C6H5O3PSn in Cc, no. 9
functional: r2SCAN+rVV10
Bader volume averaged over Sn sites: 25.5 Å³
Bader volume averaged over H sites: 6.5 Å³
Bader volume averaged over C sites: 11.5 Å³
Bader volume averaged over P sites: 3.4 Å³
Bader volume averaged over O sites: 16.6 Å³

TmFe4Ge2 in P42/mnm, no. 136
functional: r²SCAN
DOS(EF): 0.49 per eV per atom

Zr2GeN in P63/mmc, no. 194
functional: r²SCAN
K0: 166 GPa

AcMg2Ag in Cmcm
functional: r²SCAN
actinium electric field gradient (Vzz): -13.6 ×10²¹ V/m²
ηQ(Ac): 0.82
magnesium electric field gradient (Vzz): 0.56 ×10²¹ V/m²
ηQ(Mg): 0.93
magnitude of e²qQ/h at the Mg site: 2.68 MHz
highest Mg NQR frequency: 0.716 MHz

Na3BiPu2Te6 in C2/m, no. 12
functional: r2SCAN+rVV10
ΔEf: -1.12 eV per atom

AcPaPt2Ge2 in P-3m1, no. 164
functional: r²SCAN
lightness in the CIE L*a*b* color space: 74
CIE 1976 a* coordinate: 4
CIE b*: 6
C* value in CIELAB color space: 7

Tl2CoMnCl6 in P-1, no. 2
functional: r2SCAN+U
absolute value of the spin moment μS at the Co site (SOC included): 2.65 Bohr magnetons
absolute value of the spin moment μS at the Mn site (SOC included): 4.45 Bohr magnetons
total spin mag. moment incl. SO coupling: 2.00 μB per formula unit

SnGeCl4 in C2/m, no. 12
functional: r2SCAN+rVV10
hole DOS mass mdh: 8.6 m_0
effective DOS Nv (T = 300 K): 6.3e+20 per cm³
VB1–VB2 splitting: 0.14 eV

Cs4Bi2MnCl12 in R-3m, no. 166
functional: r2SCAN+U+rVV10
conduction-band effective mass parallel to the ab plane: 0.64 m_0
electron effective mass along the c axis: 1.7 m_0

ScNi2Zn in I4/mmm
functional: r²SCAN
ratio of absorption cross-section to particle volume for a small sphere suspended in water at wavelengths of 400 to 700 nm: 22 μm²/μm³
ratio of absorption cross-section to particle volume for a small sphere suspended in water at wavelengths of 700 to 1350 nm: 6.4 μm²/μm³

LaCo2Si in P63/mmc, no. 194
functional: r²SCAN
real permittivity ε′ at 633 nm: -3.2
imaginary relative permittivity (2nk) at 633 nm: 18

LaAs3 in C2/m, no. 12
functional: r²SCAN
remark: metallic, and in good metals electrons carry most of the heat
bulk/shear modulus ratio: 2.01
longitudinal elastic wave velocity (vl): 4.23 km/s
shear-wave speed cs: 2.31 km/s
Debye sound velocity vD: 2.58 km/s
Debye temperature: 267 K
minimum phonon thermal conductivity: 0.60 W m⁻¹ K⁻¹

Mg2PdCu in P4/mmm, no. 123
functional: r²SCAN
V/N: 15.5 Å^3/atom

Ni2Fe3V(PO4)6 in R3, no. 146
functional: r2SCAN+U
mh* (ab plane): 2.2 m_0

Fr3SiTe3 in C2/m, no. 12
functional: r2SCAN+rVV10
ΔEf: -0.96 eV per atom

LiPrO2 in P21/c, no. 14
functional: HSE
remark: 4f levels left out
calculated minimum direct band gap: 5.27 eV